Computed values

* CuNiGe3O8 (Cm, monoclinic): BEEF-vdW maximum local spin moment 1.600 Bohr magnetons
* Mg2VO4 (C2/m): r2SCAN average volume per atom 11 Å3/atom
* SrLa2HfO6 (R-3, rhombohedral): r2SCAN+rVV10 calculated energy band gap 4.6 eV
* As2SSe2 (R-3m, rhombohedral), under biaxial strain of -3% in the (0001) plane: vdW-DF-cx calculated energy band gap 0.5 eV [measured: unstrained As2SSe2 (amorphous): optical gap 1.94 eV]